At the r2SCAN+rVV10 level, GdLa₂O₄Br (space group P4/mmm, tetragonal) shows a mean atomic volume of 18.8 Å^3/atom.
According to r²SCAN, RuRe₅B₂ (space group Cm, monoclinic) has a mean atomic volume of 12.2 Å^3/atom.
According to r²SCAN, NiMnO₄H₂ (space group P2₁/c, monoclinic) has a mean atomic volume of 7.5 Å^3/atom.
According to r²SCAN, Cu₁₁Cs₁₄O₁₃ (space group C2, monoclinic) has a mean atomic volume of 26.8 Å^3/atom.
At the GGA-PBE level, ordered MgIn₂.₅Ga₀.₅ (space group P4/mmm, tetragonal) shows a mean atomic volume of 24.6 Å^3/atom.
According to r²SCAN, BeCu₂Mg₂Si (space group Cmcm, orthorhombic) has a mean atomic volume of 13.4 Å^3/atom.
At the HSEsol level, La3SbSe3 (space group P2221) shows a mean atomic volume of 27.2 Å^3/atom.
According to GGA-PBE, Co₆La (space group C2/m, monoclinic) has a mean atomic volume of 15.5 Å^3/atom.